## gas-phase dissociative ionization e⁻ + ZnCl(OPh) → ZnCl⁺ + OPh + 2 e⁻
ωB97M-V//ωB97X-D3(BJ) results
remark: not checked against measurements
thermochemical threshold energy at 0 K: 11.75 eV

## the gas-phase dissociative ionization e⁻ + CoCl2(NH2) → CoCl2⁺ + NH2 + 2 e⁻
ωB97M-V//ωB97X-D3(BJ) results
remark: not checked against measurements
thermochemical threshold energy at 0 K: 12.07 eV

## the gas-phase dissociative ionization e⁻ + HfH3Cl → HfH3 + Cl⁺ + 2 e⁻
CCSD(T)//ωB97X-D3(BJ) results
remark: not checked against measurements
thermochemical threshold energy at 0 K: 18.50 eV

## the gas-phase dissociative ionization e⁻ + HfCl4(NH3) → HfCl3(NH3) + Cl⁺ + 2 e⁻
B2GP-PLYP-D3(BJ)//ωB97X-D3(BJ) results
remark: not checked against measurements
thermochemical threshold energy at 0 K: 18.12 eV

## gas-phase electron-impact dissociative ionization W(OH)3 + e⁻ → OH⁺ + W(OH)2 + 2e⁻
r2SCAN-D4//ωB97X-D3(BJ) results
remark: not checked against measurements; a ground state's spin is unsure
thermochemical threshold energy at 0 K: 17.63 eV

## formation of the SiF(OH)⁺/OH⁻ ion pair in electron collisions with free SiF(OH)2 molecules
CCSD(T)//ωB97X-D3(BJ) results
remark: not checked against measurements
thermochemical threshold energy at 0 K: 11.51 eV

## the gas-phase dissociative electron attachment e⁻ + i-C3F7OCH3 → CH3OCFCF3⁻ + CF3, parent molecule: heptafluoroisopropyl methyl ether
B2GP-PLYP-D3(BJ)//ωB97X-D3(BJ) results
remark: not checked against measurements
thermochemical threshold energy at 0 K: 2.22 eV

## gas-phase dissociative ionization e⁻ + RhCp(CO)(CNMe) → RhCp(CNMe) + CO⁺ + 2 e⁻, CNMe: methyl isocyanide
r2SCAN-D4//ωB97X-D3(BJ) results
remark: not checked against measurements; a ground state's spin is unsure
thermochemical threshold energy at 0 K: 16.49 eV